crystal & space group & case & theory & remark & result \\
\hline
ScRu$_{2}$As$_{2}$ & I4/mmm & on the lattice of ScRu2P2 & DFT-LDA & - & DOS near E$_{F}$ (about ±0.2 eV) 0.416 states/eV per atom \\
TaTe2 & R3m & at 6 GPa & r²SCAN+D3(BJ) & - & DOS near E$_{F}$ (about ±0.2 eV) 0.779 states/eV per atom; Fermi-surface average of v$_{F}$ 3.033 10⁵ m/s \\
Ga$_{4}$NAs$_{3}$ & Cm & +0.75% shear strain between [010] and [100] & r2SCAN meta-GGA & - & DOS near E$_{F}$ (about ±0.2 eV) 0.029 states/eV per atom; strain-induced change in total energy 0.147 meV atom⁻¹; shearing stress (τ) 0.321 GPa \\
WCu$_{5}$ & Amm2 & -3% biaxial strain in the (100) plane & r2SCAN meta-GGA & - & DOS near E$_{F}$ (about ±0.2 eV) 0.502 states/eV per atom; strain-induced change in total energy 28.32 meV atom⁻¹; average in-plane normal stress (+ tensile, − compressive) -12.70 GPa \\
Si$_{2}$Te & Cmcm & - & rVV10 & - & DOS near E$_{F}$ (about ±0.2 eV) 0.180 states/eV per atom \\
Sc$_{4}$Au$_{3}$Cu & P4/mmm & +0.75% biaxial strain in the (001) plane & mBEEF & - & DOS near E$_{F}$ (about ±0.2 eV) 0.621 states/eV per atom \\
FeCoSi & P6$_{3}$/mmc & - & rev-vdW-DF2+SOC & - & DOS near E$_{F}$ (about ±0.2 eV) 1.056 states/eV per atom; maximum atom-resolved spin moment 1.970 μB; highest atom-resolved orbital moment m$_{L}$ in absolute value 0.063 μB \\
ScPt$_{5}$Sb & P4/mmm & - & HISS+SOC & - & DOS near E$_{F}$ (about ±0.2 eV) 0.092 states/eV per atom \\
FeCo$_{3}$B$_{4}$ & Pm & - & DFT (PBEsol) & - & DOS near E$_{F}$ (about ±0.2 eV) 0.546 states/eV per atom; electron spin polarization in an energy window around E$_{F}$ -44.83 %; maximum atom-resolved spin moment 0.810 μB \\
WRuCoSi$_{3}$ & Pmm2 & - & WC & - & DOS near E$_{F}$ (about ±0.2 eV) 0.434 states/eV per atom \\
MnTiSb$_{2}$ & P$\bar{3}$m1 & - & HSE12 & - & DOS near E$_{F}$ (about ±0.2 eV) 0.244 states/eV per atom; electron spin polarization in an energy window around E$_{F}$ 15.26 %; arithmetic mean of the Voigt and Reuss shear moduli 43.19 GPa; VRH Young's modulus 106.8 GPa; C$_{11}$ 113.3 GPa; C$_{12}$ 44.48 GPa \\
ZnInPO & Pmc2$_{1}$ & -2.25% uniaxial strain along [100] & DFT (PBEsol) & - & DOS near E$_{F}$ (about ±0.2 eV) 0.096 states/eV per atom; strain-induced change in total energy 2.651 meV atom⁻¹; σ (uniaxial, tension positive) -2.049 GPa \\
Pt2Ni3Si4 & P3m1 & - & HISS & doubtful: it relaxed to a cell whose proportions differ from the given one's by over 8% & DOS near E$_{F}$ (about ±0.2 eV) 0.231 states/eV per atom \\
Nb$_{2}$TiMo & P4/mmm & on the lattice of Nb2WMo & DFT (PBEsol) & - & DOS near E$_{F}$ (about ±0.2 eV) 1.343 states/eV per atom; Fermi-surface average of v$_{F}$ 4.022 10⁵ m/s \\
FePdB2 & Imma & on the lattice of FeNiB2 & DFT (PBEsol) & - & DOS near E$_{F}$ (about ±0.2 eV) 0.443 states/eV per atom; electron spin polarization in an energy window around E$_{F}$ -31.36 %; maximum atom-resolved spin moment 0.673 μB \\
Sc$_{2}$ZrPd & P4/mmm & +1% biaxial strain in the (001) plane, other dimensions held & optB86b-vdW & - & DOS near E$_{F}$ (about ±0.2 eV) 1.165 states/eV per atom; Fermi-surface average of v$_{F}$ 2.904 10⁵ m/s \\
PtCu & C2 & on the lattice of NiCu & WC & - & DOS near E$_{F}$ (about ±0.2 eV) 0.542 states/eV per atom \\
Ta$_{4}$N$_{3}$ & I4/mmm & - & MS-B86bl & - & DOS near E$_{F}$ (about ±0.2 eV) 0.302 states/eV per atom \\
rock-salt niobium monocarbide & - & - & WC & - & DOS near E$_{F}$ (about ±0.2 eV) 0.369 states/eV per atom; Fermi-surface average of v$_{F}$ 8.030 10⁵ m/s \\
CoNi$_{2}$CuSn$_{4}$ & P3m1 & +2.25% shear strain between [0001] and [11-20] & rVV10 & - & DOS near E$_{F}$ (about ±0.2 eV) 0.587 states/eV per atom \\
RuRh$_{2}$CoAl$_{4}$ & R$\bar{3}$m & - & DFT (PBEsol) & - & DOS near E$_{F}$ (about ±0.2 eV) 0.192 states/eV per atom \\
Cu$_{2}$Au$_{3}$Sb & Cmmm & - & DFT (PBEsol) & - & DOS near E$_{F}$ (about ±0.2 eV) 0.310 states/eV per atom; arithmetic mean of the Voigt and Reuss shear moduli 12.64 GPa; VRH Young's modulus 36.77 GPa; Poisson's ratio (Hill) 0.455; polycrystalline longitudinal sound velocity 3.284 km/s; polycrystalline transverse sound velocity 0.945 km/s \\
Sr$_{2}$UCoO$_{6}$ & Fm$\bar{3}$m & - & HSE06 hybrid DFT & doubtful & DOS near E$_{F}$ (about ±0.2 eV) 0.465 states/eV per atom; electron spin polarization in an energy window around E$_{F}$ -100 % \\
Cu$_{3}$AsS$_{4}$ & P$\bar{4}$3m & +2% biaxial strain in the (111) plane & DFT-LDA & - & DOS near E$_{F}$ (about ±0.2 eV) 0.376 states/eV per atom \\
V$_{2}$Sn & I4/mmm & - & DFT-LDA & - & DOS near E$_{F}$ (about ±0.2 eV) 0.713 states/eV per atom; Fermi-surface average of v$_{F}$ 3.100 10⁵ m/s \\
Ir$_{7}$Pt & Fmm2 & - & DFT-LDA & - & DOS near E$_{F}$ (about ±0.2 eV) 1.231 states/eV per atom \\
Al4N2AsSb & P-4m2 & on the lattice of Ga4N2AsSb & HSE06 hybrid DFT & - & DOS near E$_{F}$ (about ±0.2 eV) 0.163 states/eV per atom \\
WAl5 & R32 & -1% biaxial strain in the (10-10) plane & OFR2 & - & DOS near E$_{F}$ (about ±0.2 eV) 0.256 states/eV per atom; strain-induced change in total energy 3.118 meV atom⁻¹; average in-plane normal stress (+ tensile, − compressive) -3.102 GPa \\
InAl$_{4}$N$_{2}$As$_{3}$ & I$\bar{4}$m2 & - & MS-PBEl & - & DOS near E$_{F}$ (about ±0.2 eV) 0.118 states/eV per atom \\
Zr$_{2}$PtPd & P2$_{1}$/m & on the lattice of Zr2PtNi & DFT (PBEsol) & doubtful & DOS near E$_{F}$ (about ±0.2 eV) 0.517 states/eV per atom \\
IrRu7 & Fm-3m & - & optB88-vdW & - & DOS near E$_{F}$ (about ±0.2 eV) 1.035 states/eV per atom \\
FePtO$_{3}$ & Cmmm & - & DFT (PBEsol) & - & DOS near E$_{F}$ (about ±0.2 eV) 0.575 states/eV per atom; electron spin polarization in an energy window around E$_{F}$ -93.16 %; maximum atom-resolved spin moment 3.688 μB \\